Simulation summary

With r2SCAN+rVV10, we obtain for an m-HfO2 (011) slab in vacuum (P21/c, 8 cation layers) (uncapped, biaxial strain: -1.5%) (remark: the same calculation in HSE06 missed its lab check; the k-mesh can miss a band edge) an ionisation energy from the bulk band edge (mean of both faces) of 7.25 eV.